Calculated properties

At the r²SCAN level, the Sr2LaVO3N2 (100) surface (space group P21/c, No. 14) (remark: on (100), next to O and Sr) shows a dissociative adsorption barrier of gas-phase H2 (r2SCAN) of 0.23 eV, a H2 dissociation barrier relative to the adsorbed molecule at the r2SCAN level of 0.36 eV, a r2SCAN transition-state energy for H2 dissociation of 0.23 eV and a r2SCAN energy of H2 fragments coadsorbed on neighboring sites of 0.09 eV. At the r²SCAN level, the (0001) surface of Li3In3Ga2Nb4O8 (space group P-3) (remark: on the InGa side of (0001), next to Ga and In) shows a dissociative adsorption barrier of gas-phase H2 (r2SCAN) of 1.18 eV, a r2SCAN energy of H2 fragments coadsorbed on neighboring sites of 0.99 eV and a r2SCAN transition-state energy for H2 dissociation of 1.18 eV. At the r²SCAN level, the (10-2) surface of Y11HfGe6Se6 (space group C2) (remark: on (10−2), next to Ge and Hf) shows a dissociative adsorption barrier of gas-phase H2 (r2SCAN) of 0.12 eV, a H2 dissociation barrier relative to the adsorbed molecule at the r2SCAN level of 0.46 eV and a r2SCAN transition-state energy for H2 dissociation of 0.12 eV. At the r²SCAN level, the NiCuZnAl (110) surface (space group F-43m, No. 216) (remark: on (110), nearest to Ni) shows a dissociative adsorption barrier of gas-phase H2 (r2SCAN) of 0.15 eV.